Simulation summary

Mg₂TiAu₃ (101) (No. 123), 6.0 Å thin film | HSE06 | magnetic moment per atom 0.3 μB/atom